First-principles data

At the PBE0-D3(BJ)//ωB97X-D3(BJ) level, F atom loss from gaseous C2F5 to form CF3CF (parent molecule: pentafluoroethyl radical) (remark: not checked against measurements) shows a D_0 of 5.01 eV.
At the ωB97M-V//ωB97X-D3(BJ) level, the gas-phase dissociation RuCp(dmpd) → Ru(dmpd) + Cp (dmpd: 2,4-dimethylpentadienyl) (remark: not checked against measurements) shows a D_0 of 5.35 eV.
According to r2SCAN-D4//ωB97X-D3(BJ), the gas-phase dissociation W(CO)5(N2) → W(CO)5 + N2 (remark: not checked against measurements) has a D_0 of 1.13 eV.
At the r2SCAN-D4//ωB97X-D3(BJ) level, the gas-phase dissociation Ir(chd) → Ir + chd (chd: 1,3-cyclohexadiene) (remark: not checked against measurements; includes a large, rough spin-orbit shift) shows a D_0 of 2.65 eV.
At the CCSD(T)//ωB97X-D3(BJ) level, the gas-phase dissociation nPrCOOH → nPr + HOCO (parent molecule: butyric acid) (remark: not checked against measurements) shows a D_0 of 4.03 eV.
At the PBE0-D3(BJ)//ωB97X-D3(BJ) level, the gas-phase dissociation SiH3(OtBu) → SiH3 + OtBu (remark: not checked against measurements) shows a D_0 of 4.47 eV.
At the B2GP-PLYP-D3(BJ)//ωB97X-D3(BJ) level, the gas-phase dissociation TMCTS → C3H13O4Si4 (SMILES C[SiH]1O[SiH]O[SiH](C)O[SiH](C)O1) + CH3 (parent molecule: 2,4,6,8-tetramethylcyclotetrasiloxane) (remark: not checked against measurements) shows a D_0 of 3.96 eV.
At the B2GP-PLYP-D3(BJ)//ωB97X-D3(BJ) level, the gas-phase dissociation MoI5 → MoI4 + I (remark: not checked against measurements) shows a D_0 of 1.15 eV.
According to PBE0-D3(BJ)//ωB97X-D3(BJ), the gas-phase dissociation GaMeCl2 → GaMeCl + Cl (remark: not checked against measurements) has a D_0 of 4.32 eV.
According to ωB97M-V//ωB97X-D3(BJ), the gas-phase dissociation SnMe3(OSiMe3) → SnMe2(OSiMe3) + CH3 (remark: not checked against measurements) has a D_0 of 2.97 eV.
According to PBE0-D3(BJ)//ωB97X-D3(BJ), the gas-phase dissociation GaCl(OMe) → GaCl + OCH3 (remark: not checked against measurements) has a D_0 of 1.39 eV.
According to r2SCAN-D4//ωB97X-D3(BJ), Cl atom loss from gaseous AlCl(NH3) to form Al(NH3) (remark: not checked against measurements; a structure keeps a stray imaginary mode) has a D_0 of 5.09 eV.
According to r2SCAN-D4//ωB97X-D3(BJ), Cl atom loss from gaseous WCl(NH2) to form W(NH2) (remark: not checked against measurements; a ground state's spin is unsure) has a D_0 of 5.01 eV.
According to CCSD(T)//ωB97X-D3(BJ), Cl atom loss from gaseous TiCl3(NH2) to form TiCl2(NH2) (remark: not checked against measurements; some of this molecule's thresholds have a large triples correction) has a D_0 of 4.11 eV.
According to PBE0-D3(BJ)//ωB97X-D3(BJ), the gas-phase dissociation triaz → (CH3)2CHNNNC(CH3)2 + H (parent molecule: the neutral radical of the 1,3-diisopropyltriazenido ligand) (remark: not checked against measurements) has a D_0 of 1.65 eV.
According to PBE0-D3(BJ)//ωB97X-D3(BJ), the gas-phase dissociation Mo(EtCp)(CO) → Mo(CO) + EtCp (remark: not checked against measurements) has a D_0 of 3.98 eV.